Computed values

Q: What does DFT (r2SCAN) give for an O atom (of a hydroxyl; neighbours In at 2.15 Å (which has 6 O), In at 2.20 Å (6 O), In at 2.29 Å (6 O); H at 0.978 Å; 0.98 Å from the defect) at interstitial H (charge -1; as a hydroxyl; nearest metals In at 2.6 Å, In at 2.7 Å, In at 2.7 Å, In at 2.7 Å and In at 2.9 Å) in amorphous-phase In<sub>2</sub>O<sub>3</sub> (remark: such values missed their lab check; a learned potential made the glass; it may ionize in a larger cell; metals trap two of the electrons, and in HSE06 such forms are almost never as stable as charge +1)?
A: The ¹⁷O quadrupolar coupling constant C_Q is -6.32 MHz and the EFG asymmetry parameter η is 0.17.

Task: estimate the transition-state theory on HSE06-D3(BJ)//r²SCAN+rVV10 with a ωB97M-V cluster correction result for the reaction O-H* + O-Sn(NMe2)3* → (O)2Sn(NMe2)2* + HNMe2 (later ligand exchange; following O-H* + Sn(NMe2)4 → O-Sn(NMe2)3* + HNMe2; the grafted Sn is bonded to one O of the surface) on dimerized silicon (100)-(2×1) whose dimers each carry one hydrogen atom and one OH group, the latter always on the same side of the row (A<sub>cell</sub> = 1.18 nm²) (remark: r2SCAN+rVV10 missed its lab check on barriers; may be largely strain).
Answer: log₁₀(k/s⁻¹) for barrier crossing at 100 °C 7.8, log₁₀(k/s⁻¹) for barrier crossing at 200 °C 8.8, log₁₀(k/s⁻¹) for barrier crossing at 300 °C 9.4 and log₁₀(k/s⁻¹) for barrier crossing at 400 °C 9.8

Q: What does r²SCAN+rVV10 give for the etch step H(g) → H (on the site's neighbour Ge), with the surface's Ge-Ge parted (the first reaction of H• near the Ge-Ge back bond of (*Ge)2(*GeBr)GeBr) on bromine-passivated Ge(100)-2×1 surface with one bromine atom on each dimer atom (A<sub>cell</sub> = 1.28 nm²) (remark: its k-points omit Γ, so the gap may be too wide)?
A: The calculated electronic gap of the starting thin slab model, counting surface states is 1.26 eV and the calculated bandgap of the thin slab with surface states in the adsorbed-product configuration is 0.57 eV.

Task: estimate the HSE06 ΔSCF result for an O atom (bonded to 4 Ga at 1.97 to 2.19 Å; 0.1 Å from the defect's centre; 1.5 Å into the GaN from the interface at the Ga face (0001) of GaN) at an N vacancy (charge +1; 1.5 Å into the GaN from the interface at the Ga face (0001) of GaN) in a stack of Al2O3 on GaN(0001) (remark: atoms' shifts narrowly missed their lab check; one small model of the interface; the glass has partly ordered; includes a wider rearrangement of the stack; atoms move off their sites).
Answer: XPS binding-energy shift of O 1s from the same atom's defect-free value 0.40 eV

Task: estimate the binary-encounter-Bethe (BEB) theory on G0W0 levels//ωB97X-D3(BJ) result for gaseous N(OH) (name: hydroxonitrogen) (remark: not checked against measurements).
Answer: E(σ<sub>max</sub>) for electron-impact ionization 94 eV

Q: What does r²SCAN molecular dynamics give for one impact of a neutral 25 eV Ne atom on rearranged amorphous Si<sub>3</sub>N<sub>4</sub> with F and NH (polar angle 0°, aim 0.1 Å from highest Si, trajectory clearing F at 0.6 Å above the top by 0.69 Å and Si at 0.8 Å below the top by 0.10 Å, T<sub>slab</sub> = 0 K) (remark: one trajectory, not a mean; a learned potential made the glass)?
A: The max. recoil KE of any F slab atom is 13.29 eV and the max. recoil KE of any H slab atom is 0.26 eV.

Task: estimate the r²SCAN on r²SCAN+rVV10 geometries result for a P atom (bonded to 3 Cl, and to Rh of the surface) of intact adsorbed PCl3 on adsorbate-free Rh (111) facet (adsorbed at an areal density of 1.01/nm²) (remark: at best metastable, as a reacted form is lower).
Answer: ground-state q<sub>Bader</sub>(P) 1.54 e, QTAIM charge of P in the presence of the core hole, including the hole's charge 0.65 e and screening electrons gained by the adsorbate with the core hole (Bader count, which overstates charge transfer) 1.16

Task: estimate the HISS result for Sr on Hf's site next to a vacancy of O in monoclinic HfO2 in P21/c (on the O site with 3 Hf neighbours at a mean 2.08 Å, net spin 1 μB at charge +1 and 0 μB at charge 0) (remark: one charge is never the lowest (negative U); from an extrapolated curve; such values missed their lab check).
Answer: lattice relaxation energy in charge state +1, starting from the relaxed structure of charge state 0 1.38 eV and HR factor, q = +1, starting at the q = 0 geometry 42

Q: What does DFT (r2SCAN) give for the selenium-carbon pair (Se<sub>P</sub>–C<sub>P</sub>) in InP (charge state 0, Cs symmetry)?
A: The average distance between the defect C and its 4 neighbouring In atoms in a supercell of 64 lattice sites sampled at a single k-point is 2.226 Å and the net spin magnetic moment is 0 μ_B.

Task: estimate the LAK on r²SCAN geometries result for a Ga atom (bonded to 4 O; 3.58 Å from the defect) at an O vacancy (charge +2; the missing O was bonded to 2 Ga; nearest metals Ga at 1.6 Å, Ga at 2.7 Å, Zn at 2.8 Å, Ga at 3.1 Å and In at 3.5 Å) in amorphous In-Ga-Zn oxide (In:Ga:Zn = 1:3:2) (remark: such values missed their lab check; a learned potential made the glass; includes a lasting rearrangement of the glass).
Answer: ⁷¹Ga QCC (C_Q) 24.5 MHz

Q: What does hybrid DFT (HSE06) give for interstitial C in monoclinic ZrO2 in P21/c (net spin 0 μB at charge 0 and 1 μB at charge -1, in a metastable form at charge 0) (remark: one charge is never the lowest (negative U))?
A: The generalized coordinate change ΔQ, charge states 0/-1 is 2.96 amu^½ Å and the max. atomic displacement, 0/-1 is 0.46 Å.

Q: What does PBE0-D3(BJ)/SMD//B3LYP-D4 with no outer waters give for the aqueous conversion of [Ta(C2O4)2(OH)2(H2O)]⁻ (pentagonal bipyramidal, singlet, ligand bound by 4 carboxyl O) to [Ta(C2HO4)(C2O4)(OH)3]⁻ (octahedral, singlet, ligand bound by 3 carboxyl O, protonated at carboxyl O) (balanced by liquid water; ligand, in any protonation state: oxalate) (remark: not checked against measurements)?
A: The change in standard Gibbs free energy at 25 °C is 9.9 kJ/mol.